monoclinic Ga<sub>2</sub>S<sub>2</sub>Se (Cc, #9) / GGA-PBEsol / static dielectric constant 10.8
tetragonal bismuth tantalate (I4<sub>1</sub>/a, #88) / GGA-PBEsol / static dielectric constant 33.9 [expt.: BiTaO4 (phase not stated): static permittivity = 43.5 (ceramic, at microwave frequency)]
tetragonal K<sub>2</sub>MgGeSe<sub>4</sub> (I-42m, #121), +3.6% (110) biaxial strain / r2SCAN meta-GGA / static dielectric constant 8.5
monoclinic LaY<sub>3</sub>Pd<sub>4</sub>O<sub>10</sub> (Pm, #6), +2.4% (001) biaxial strain, out-of-plane dimension fixed / r2SCAN meta-GGA / static dielectric constant 20.6
rhombohedral ScCa<sub>2</sub>BiO<sub>6</sub> (R3, #146), [0001]–[11-20] shear strain: +2.25% / r2SCAN meta-GGA / static dielectric constant 16.4
rhombohedral CsNa<sub>2</sub>LaCl<sub>6</sub> (R3, #146), constrained to the CsNa<sub>2</sub>YCl<sub>6</sub> lattice / r2SCAN meta-GGA / static dielectric constant 5.9
monoclinic MgCdZn<sub>2</sub>Te<sub>3</sub>S (Cm, #8) / r2SCAN meta-GGA / static dielectric constant 9.7
Ca3Zn3BiAs2H3 (R3), on the lattice of Ca3Zn3BiSb2H3 / r2SCAN meta-GGA (remark: doubtful) / static dielectric constant 28.1
tetragonal CuY<sub>3</sub>N<sub>2</sub>S<sub>2</sub> (P-4m2, #115) / GGA-PBEsol (remark: doubtful) / static dielectric constant 12.6
Cs2N3I (P4/mbm) / r2SCAN meta-GGA / static dielectric constant 6.1
orthorhombic BaPbLu<sub>4</sub>O<sub>8</sub> (Amm2, #38), -1.5% (001) biaxial strain / GGA-PBEsol / static dielectric constant 28.2
Zn2AsBr (#115) / GGA-PBEsol (remark: doubtful) / static dielectric constant 12.9